DFT results

[r²SCAN] MoTiAs2 (space group #26): density ρ = 7.29 g/cm³, decomposition energy (negative if stable) = 25 meV per atom, crystal binding energy relative to isolated atoms = 4.67 eV per atom, DOS at EF = 0.36 per eV per atom
[r²SCAN] NaCsSe (space group #129): density ρ = 3.86 g/cm³, decomposition energy (negative if stable) = -46 meV per atom, crystal binding energy relative to isolated atoms = 2.75 eV per atom
[r²SCAN] GdCa2F7 (space group #71): density ρ = 4.86 g/cm³, decomposition energy (negative if stable) = 88 meV per atom, crystal binding energy relative to isolated atoms = 5.66 eV per atom
[r²SCAN+rVV10] Sb2S3 (space group Pna21): density ρ = 4.12 g/cm³, decomposition energy (negative if stable) = 41 meV per atom, crystal binding energy relative to isolated atoms = 3.24 eV per atom [experimental value: Sb2S3 (Pnma): cohesive energy = 3.12 eV per atom (heats of formation); Sb2S3 (orthorhombic, Pnma): density = 4.61 g/cm³ (single crystal, 293 K)]
[r²SCAN] IrLa2KO6 (space group #14): density ρ = 6.70 g/cm³, decomposition energy (negative if stable) = 56 meV per atom, crystal binding energy relative to isolated atoms = 5.71 eV per atom
[r²SCAN+rVV10] Cu2SrO2 (space group #141): density ρ = 5.71 g/cm³, crystal binding energy relative to isolated atoms = 4.73 eV per atom [experimental value: density = 5.51 g/cm³ (single crystal, direct density measurement)]
[r²SCAN] PdRhMn (space group #129): density ρ = 10.28 g/cm³, crystal binding energy relative to isolated atoms = 4.58 eV per atom, DOS at EF = 0.873 per eV per atom
[r²SCAN] Pt3Re (space group #166): density ρ = 21.26 g/cm³, crystal binding energy relative to isolated atoms = 6.23 eV per atom, DOS at EF = 1.041 per eV per atom
[GGA-PBE] GaDyBa2S5 (space group #36): density ρ = 4.59 g/cm³, decomposition energy (negative if stable) = 11 meV per atom
[GGA-PBE] InSc (space group #221): density ρ = 5.86 g/cm³, crystal binding energy relative to isolated atoms = 3.64 eV per atom, DOS at EF = 0.63 per eV per atom
[r²SCAN+rVV10] PdBrCl (space group #2): density ρ = 4.92 g/cm³, decomposition energy (negative if stable) = 38 meV per atom, crystal binding energy relative to isolated atoms = 2.93 eV per atom
[GGA-PBE] SnS2 (space group P63mc): density ρ = 3.65 g/cm³, decomposition energy (negative if stable) = -44 meV per atom, crystal binding energy relative to isolated atoms = 3.48 eV per atom [experimental value: SnS2 (P-3m1): density = 4.5 g/cm³ (288 to 298 K), cohesive energy = 3.49 eV per atom (heats of formation)]
[GGA-PBE] Tl3Dy4 (space group #148): density ρ = 10.71 g/cm³, decomposition energy (negative if stable) = 46 meV per atom, DOS at EF = 0.98 per eV per atom
[r²SCAN] double perovskite CrMnLa2O6: density ρ = 6.70 g/cm³, crystal binding energy relative to isolated atoms = 6.25 eV per atom
[GGA-PBE] cubic antiperovskite CuMn3N: density ρ = 7.15 g/cm³, decomposition energy (negative if stable) = 27 meV per atom, crystal binding energy relative to isolated atoms = 4.25 eV per atom, DOS at EF = 0.89 per eV per atom
[r²SCAN] Al2NaF7 (space group #139): density ρ = 3.54 g/cm³, crystal binding energy relative to isolated atoms = 4.98 eV per atom